{"formula": "oxygen vacancy (V_O) in amorphous indium gallium oxide with In:Ga = 3:1", "case": "mean over sites", "xc": "HISS", "remark": "a learned potential made the glass; not checked against measurements", "lowest single-hop vacancy migration barrier, charge +2 [eV]": 0.50}
{"formula": "an O vacancy in amorphous In-Zn oxide (In:Zn = 2:1)", "case": "mean over sites", "xc": "DD-PBE0", "remark": "a learned potential made the glass; not checked against measurements", "lowest single-hop vacancy migration barrier, charge +2 [eV]": 0.64}
{"formula": "oxygen vacancy (V_O) in amorphous indium gallium zinc oxide with In:Ga:Zn = 2:1:1", "case": "mean over sites", "xc": "HISS", "remark": "a learned potential made the glass; not checked against measurements", "lowest single-hop vacancy migration barrier, charge +2 [eV]": 0.69}
{"formula": "hydrogen interstitial defect in amorphous In-Ga-Zn oxide of metal composition In:Ga:Zn = 2:3:1", "case": "mean over 4 sites with 1 In + 1 Ga + 1 Zn around the hydroxyl's O", "xc": "HSE06", "remark": "a learned potential made the glass; not checked against measurements", "lowest single-step proton hopping barrier between O atoms, charge state +1 [eV]": 0.54}
{"formula": "hydrogen interstitial defect in amorphous In-Ga-Zn oxide of metal composition In:Ga:Zn = 1:4:1", "case": "mean over sites", "xc": "HSE06 (relaxed in HSE06)", "remark": "a learned potential made the glass; not checked against measurements; in r2SCAN it would probably ionise first at some sites", "lowest saddle-point energy relative to the initial site for one H hop between metals, q = -1 [eV]": 0.90}
{"formula": "one H trapped in an O vacancy in amorphous In₂O₃", "case": "mean over sites", "xc": "HISS", "remark": "a learned potential made the glass; not checked against measurements; in r2SCAN it would probably ionise first at most sites", "lowest saddle-point energy relative to the initial site for one H hop between metals, q = +1 [eV]": 1.90}
{"formula": "an O vacancy holding one H in amorphous Ga-Zn oxide (Ga:Zn = 1:2)", "case": "mean over sites", "xc": "HSE06", "remark": "a learned potential made the glass; not checked against measurements", "lowest Eb, metal-bound H → OH, single hop, charge +1 [eV]": 1.34, "lowest saddle-point energy relative to the initial site for one H hop between metals, q = +1 [eV]": 1.84}
{"formula": "interstitial H₂ molecule in 2:1:2 amorphous In-Ga-Zn oxide (ratio In:Ga:Zn)", "case": "mean over sites beside voids", "xc": "HSE06", "remark": "a learned potential made the glass; not checked against measurements", "lowest elementary-step barrier from H₂ to a metal-bound hydrogen atom and a hydroxyl group in the 0 charge state [eV]": 0.40, "lowest activation barrier ΔE‡ for single-step H₂ migration (charge 0) [eV]": 0.73}
{"formula": "interstitial H in amorphous In-Zn oxide (In:Zn = 1:3)", "case": "mean over 5 sites with 2 In + 1 Zn around the hydroxyl's O", "xc": "HSE06", "remark": "a learned potential made the glass; not checked against measurements", "lowest single-step proton hopping barrier between O atoms, charge state +1 [eV]": 0.47}
{"formula": "interstitial H in amorphous Ga2O3", "case": "mean over 4 sites with 3 Ga around the hydroxyl's O", "xc": "HSE06", "remark": "a learned potential made the glass; not checked against measurements", "lowest single-step proton hopping barrier between O atoms, charge state +1 [eV]": 0.60}
{"formula": "hydrogen interstitial (H_i) in low-density amorphous InGaZnO₄, density 4.75 g/cc", "case": "mean over sites", "xc": "HISS", "remark": "a learned potential made the glass; not checked against measurements; in r2SCAN it would probably ionise first at some sites; a larger cell would probably lower r2SCAN's barrier at some sites", "lowest Eb, metal-bound H → OH, single hop, charge -1 [eV]": 1.44}
{"formula": "O vacancy occupied by a single H atom in amorphous In-Ga-Zn-O (In:Ga:Zn = 3:2:1)", "case": "mean over sites", "xc": "HSE06", "remark": "a learned potential made the glass; not checked against measurements; in r2SCAN it would probably ionise first at some sites", "lowest Eb, metal-bound H → OH, single hop, charge +1 [eV]": 1.29, "lowest saddle-point energy relative to the initial site for one H hop between metals, q = +1 [eV]": 1.59}
{"formula": "V_O+H complex in a-GaZnO with Ga:Zn = 1:5", "case": "mean over 5 sites with 1 Ga + 2 Zn around the site", "xc": "HSE06", "remark": "a learned potential made the glass; not checked against measurements", "lowest Eb, metal-bound H → OH, single hop, charge +1 [eV]": 1.28}
{"formula": "amorphous indium zinc oxide (In:Zn = 5:1 in atomic ratio) with interstitial hydrogen", "case": "mean over sites", "xc": "HSE06", "remark": "a learned potential made the glass; not checked against measurements; in r2SCAN it would probably ionise first at some sites; a larger cell would probably lower r2SCAN's barrier at some sites", "lowest saddle-point energy relative to the initial site for one H hop between metals, q = -1 [eV]": 0.82}
{"formula": "an O vacancy holding one H in amorphous In-Ga oxide (In:Ga = 1:1)", "case": "mean over sites", "xc": "r2SCAN", "remark": "a learned potential made the glass; not checked against measurements; in r2SCAN it would probably ionise first at some sites", "lowest Eb, metal-bound H → OH, single hop, charge +1 [eV]": 1.15, "lowest saddle-point energy relative to the initial site for one H hop between metals, q = +1 [eV]": 1.55}
{"formula": "hydrogen interstitial defect in amorphous In-Ga-Zn oxide of metal composition In:Ga:Zn = 1:3:6", "case": "mean over sites", "xc": "HSE06", "remark": "a learned potential made the glass; not checked against measurements; in r2SCAN it would probably ionise first at some sites", "lowest saddle-point energy relative to the initial site for one H hop between metals, q = -1 [eV]": 0.77}
{"formula": "amorphous indium zinc oxide (In:Zn = 1:1 in atomic ratio) with interstitial hydrogen", "case": "mean over 8 sites with 3 In around the hydroxyl's O", "xc": "HSE06", "remark": "a learned potential made the glass; not checked against measurements", "lowest single-step proton hopping barrier between O atoms, charge state +1 [eV]": 0.81}
{"formula": "hydrogen interstitial defect in amorphous In-Ga-Zn oxide of metal composition In:Ga:Zn = 3:1:1", "case": "mean over sites", "xc": "HISS", "remark": "a learned potential made the glass; not checked against measurements", "lowest single-step proton hopping barrier between O atoms, charge state +1 [eV]": 0.69}
{"formula": "interstitial H in amorphous In-Ga-Zn oxide (In:Ga:Zn = 1:3:2)", "case": "mean over 5 sites with 1 In + 2 Zn around the hydroxyl's O", "xc": "HSE06", "remark": "a learned potential made the glass; not checked against measurements", "lowest single-step proton hopping barrier between O atoms, charge state +1 [eV]": 0.77}